crystal; case; functional; remark; shortest bond length Si-Ni [Å]; longest bond length Si-Ni [Å]; bond length Si-Si [Å]; bond length Si-Si (to the adsorbate) [Å]
bare NiSi (010) substrate (Pnma axes, b < a, c); "surface Si atom (bonded to 4 Ni and Si, and to Si of the adsorbate; 0.1 Å above the adsorbate-free surface's top heavy atom) beside intact adsorbed SiH2Cl2, 0.89 nm⁻² coverage"; r²SCAN+rVV10; "the thin slab distorts; the surface is metastable, as it has a lower form; at best metastable, as a reacted form is lower"; 2.28; 2.45; 2.49; 2.38